DFT results

SrZrPd2Bi2 in R3m, -1% [1-100] uniaxial strain by GGA-PBEsol => lattice constant c 24.02 Å, density 9.050 g/cm³, mean distance to the nearest neighbour 2.757 Å, shortest distance from Pd to its first shell of neighbours 2.609 Å, longest distance from Pd to its first shell of neighbours 3.141 Å, mean transverse strain 0.385 %